First-principles data

When Na2HgSiS3Se [Cm] is calculated with PBEsol, the lowest optical phonon at the zone centre (negative if imaginary) is 47.41 cm⁻¹, the mean electronic relative permittivity is 5.808 and the long-wavelength refractive index (mean over directions) is 2.410.
We ran HSE06 on Al2In3As5 [R3m, rhombohedral] (+4.5% uniaxial strain along [0001]) and found that its calculated band gap is 0.59 eV.